crystal; space group; case; theory; remark; result
monoclinic HfO2; P21/c; C on O's site next to La on Hf's site, on the O site with 4 Hf neighbours at a mean 2.20 Å, net spin 1 μB at charge 0 and 0 μB at charge -1; HSE06; such values missed their lab check; "relaxation energy (charge 0, from the geometry of charge -1) 1.15 eV; Huang Rhys factor (charge 0, from the geometry of charge -1) 31; effective phonon energy (charge 0, along the 0/-1 configuration coordinate) 31 meV; relaxation energy (charge -1, from the geometry of charge 0) 1.12 eV; Huang Rhys factor (charge -1, from the geometry of charge 0) 32; effective phonon energy (charge -1, along the 0/-1 configuration coordinate) 29 meV"
reaction N2H4* → 2 NH2* on Ru(0001) precovered with 2.9 tmm per nm²; -; 1.02 nm² cell, tmm: trimethylenemethane; rev-vdW-DF2; "this method missed its lab check on clean surfaces' barriers; any barrier to entering the layer is left out"; energy of the transition state relative to the gas-phase reactant -0.30 eV